Calculated properties

Calculations on wurtzite-stannite Cu2ZnSiSe4 with mBJ yield an onset of strong absorption (10 per μm) of 2.657 eV, a reflectance at 589 nm of 25.17 %, a refractive index at 589 nm of 3.001, an extinction coefficient at 589 nm of 0.182, a refractive index at 193 nm of 2.397 and an extinction coefficient at 193 nm of 1.833. With PBEsol, we obtain for Mg2BeCd2HgTe6 (space group Pm, monoclinic) a hole mass (harmonic mean over directions) of 0.229 m_e. With vdW-DF3-opt1, we obtain for Sc2AsSe (space group Pmmn) a computed band gap of 0.00 eV. Calculations on YCoIn5 (space group P4/mmm, tetragonal) (+0.8% uniaxial strain along [001]) with r2SCAN yield a mean transverse strain of -0.212 %. Calculations on Ti2Cu7 (space group Fmmm, orthorhombic) with PBEsol (remark: without LO-TO splitting) yield a top optical phonon of 397 cm-1. Calculations on Fr3KBrCl3 (space group Amm2, orthorhombic) with HSE06 yield a computed smallest direct gap of 5.281 eV and a median energy of the optical transitions of 11.53 eV. Calculations on SnGeO4 (space group P21/c) with HSEsol yield a computed band gap of 2.87 eV. With SG4, we obtain for Hf2Ni2Au (space group P4/mbm) (-1% biaxial strain in the (100) plane) a volume of 15.4 Å³/atom. Calculations on Y3O2 (space group R-3m, rhombohedral) (on the lattice of Y3N2) with MACE-MPA-0 (machine-learned potential) yield a shear modulus (Hill average) of 43.74 GPa, a Young's modulus (Hill average) of 106.0 GPa, an elastic constant C11 of 137.5 GPa, an elastic constant C12 of 46.02 GPa, an elastic constant C13 of 27.75 GPa and an elastic constant C33 of 90.87 GPa. With MS-B86bl, we obtain for WO3 (space group Pm-3m, cubic) (at 10 GPa) (remark: doubtful) a hole mass (harmonic mean over directions) of 1.646 m_e. Calculations on BiZnPTe (space group R-3m, rhombohedral) (+1% biaxial strain in the (0001) plane) with r2SCAN yield a computed smallest direct gap of 0.710 eV. Calculations on LaScAl2O6 (space group P-3m1, trigonal) (+1.5% uniaxial strain along [11-20]) with HSE06 yield a computed smallest direct gap of 5.309 eV and a median energy of the optical transitions of 10.88 eV.